We ran r2SCAN on Pd8Pt2Cu (C2/m) and found that its plasma frequency is 4.40 eV, its rms Fermi velocity is 2.77 ×10⁵ m/s, its resistivity times mean free path is 9.20 ×10⁻¹⁶ Ω m², its lowest plasma frequency is 4.13 eV, its highest plasma frequency is 4.69 eV and its resistivity times mean free path along best axis is 8.17 ×10⁻¹⁶ Ω m².
We ran r2SCAN on BaGaIn2 (No. 38) and found that its interband ε2 (0.5 eV) is 65, its interband ε2 (0.75 eV) is 55, its interband ε2 (1 eV) is 42, its interband ε2 (1.25 eV) is 32, its interband ε2 (1.5 eV) is 27 and its interband ε2 (2 eV) is 29.
When Sb3ScSr3 (No. 14) is calculated with r²SCAN+rVV10, the hole mass (along b) is 0.93 m_e, the hole mass (at 11° from [101]) is 1.4 m_e and the hole mass (at 8° from [10−1]) is 1.9 m_e.
When Rb2HgMnCl6 (Fm-3m) is calculated with r²SCAN+U+rVV10, the nearest neighbours (Mn–Cl) is 2.50 Å, the nearest neighbours (Hg–Cl) is 2.64 Å and the nearest neighbours (Rb–Cl) is 3.63 Å.